With HSE06@PBE, we obtain for alpha-CsPbBr3 a calculated band gap of 2.14 eV.

Calculations on the (100) surface of KAgSb2S4 (C2) (17.1 Å film) with PBE+D4 yield a calculated smallest direct gap of 1.262 eV.

With PBEsol, we obtain for a (110) film of YPtCd (about 8 Å thick) a density of states within about 0.2 eV of the Fermi level of 0.642 states/eV per atom.

With RPBE, we obtain for a carbon substitutional on phosphorus (C_P) in ordered Al0.25Ga0.75P (P-42m, No. 111) (+2.4% (001) epitaxial strain, dopant fraction 1/16) a calculated widest gap near the Fermi level of 1.194 eV and a calculated gap between filled and empty levels of 0.000 eV.

With PBEsol, we obtain for a (101) slab of cobalt boride (Co2B) (I4/mcm, No. 140) (film thickness 7.9 Å) a density of states within about 0.2 eV of the Fermi level of 1.204 states/eV per atom, a spin polarisation near the Fermi level of -59.38 % and a largest spin moment on one atom of 1.277 μB.

Calculations on a two-dimensional (2D) nanosheet of ordered SnS1.25Se0.75 (Cm, No. 8) (layer count 1) with PBE+D3(BJ) (remark: doubtful) yield an ionization potential of 6.08 eV.

Calculations on Ir substituting for Nb in rhombohedral KNbO3 (R3m) (1 in 9) with LDA (remark: doubtful: it includes the strain energy of another functional's geometry) yield a substitution energy of 7.08 eV.

With WC, we obtain for a (110) slab of intermetallic Na2CdPb (F-43m, No. 216) (film thickness 5.3 Å) a surface energy of 0.42 J/m2.

With HSE03, we obtain for a sheet of Zr4N4Cl3Br (remark: doubtful) an ionization potential of 7.13 eV.

Calculations on a two-dimensional (2D) nanosheet of H2CrO2 (Cmc2_1, No. 36) (2 layers thick) with r²SCAN+rVV10 (remark: not the ground state) yield a calculated band gap of 1.04 eV.

With LDA, we obtain for a (001) slab of Mo (film thickness 6.3 Å) a work function of 4.15 eV. Measurements on it find a work function of 4.53 eV (bcc, single crystal, (001) face).

With PBEsol, we obtain for GeHf2N4 (P2_1/m, No. 11) a mean distance from Hf to its 4 nearest neighbours of 2.052 Å.